Crystal  System  Theory  Remark  Result
SiI$_{2}$OC(CH$_{3}$)(CHC(CH$_{3}$)(O))* → SiIOC(CH$_{3}$)(CHC(CH$_{3}$)(O))* + I* on Co/Si-terminated CoSi(100)  -  rev-vdW-DF2  not checked against measurements; an adsorbate has partly split; close to its periodic image, so may depend on the cell's size  reaction energy with each species adsorbed separately -0.40 eV
an isolated pair of neutral Rh and Pt atoms  lowest electronic state found, relative to the separate atoms  scalar-relativistic MP2  not checked against measurements; lacks spin-orbit coupling, which matters here  interaction energy ΔE$_{int}$ at 1.8 Å 0.997 eV; interaction energy ΔE$_{int}$ at 2 Å -1.847 eV; interaction energy ΔE$_{int}$ at 2.2 Å -3.274 eV
tetragonal (P42/nmc) ZrO2 with Ge on 6.25% of the cation sites  stress-free, one quasi-random Zr30Ge2O64 cell  DFT-LDA  the same calculation in r2SCAN+rVV10 missed its lab check  E − E_Pca2_1 -33.2 meV per formula unit
non-crystalline In–Ga–Zn oxide with [In]:[Ga]:[Zn] = 3:1:2  In atom (bonded to 6 O at 2.08 to 2.32 Å), quenched structure 4, no defects  r2SCAN meta-GGA  such values missed their lab check, which had only other elements; a learned potential made the glass  ¹¹⁵In nuclear quadrupole coupling constant (C_Q) -150 MHz; η$_{Q}$ 0.71
clean Cu(111)  tricarbonyl(2,3-dimethylbutadiene)ruthenium adsorbed on a full inhibitor layer of aniline (bound by aniline → C6H6N* + ½ H2; 5.4 per nm²), A = 1.48 nm² per cell  r²SCAN+rVV10  -  shortest distance from the molecule's O to an inhibitor's H 2.48 Å; z(Ru, precursor) − z(top heavy atom, undisturbed layer) 4.4 Å; net molecular charge in the adsorbed state (Bader partitioning) -0.01 e
butanal adsorbed on α-cristobalite SiO2(101) with 4.9 single silanols per nm²  coverage 0.61 per nm², intact  r²SCAN+rVV10  at best metastable, as a reacted form is lower in r2SCAN+rVV10  substrate deformation energy E$_{def}$,sub 0.24 eV; ΔE$_{def}$ of the adsorbate 0.02 eV; interaction energy (E$_{int}$) of the distorted fragments, adsorbate and surface -1.13 eV; nonlocal dispersion contribution to the adsorption energy -0.27 eV
the gas-phase dissociative electron attachment e⁻ + Ir(MeCp) → Ir + MeCp⁻  -  CCSD(T)//ωB97X-D3(BJ)  not checked against measurements; includes a large, rough spin-orbit shift  0 K thermochemical limit for the reaction 1.35 eV
titanium-doped ZrO$_{2}$, antipolar orthorhombic phase (Pbca), dopant concentration 6.25% of cation sites  in-plane lattice fixed to the polar phase's (111) plane at +3% biaxial strain, most stable orientation of this phase, one Zr$_{30}$Ti$_{2}$O$_{64}$ special quasirandom structure  GGA-PBEsol  not checked against measurements  short lattice constant of the pseudocubic cell 5.076 Å; middle pseudocubic lattice parameter 5.113 Å; longest edge of the pseudocubic cell 5.301 Å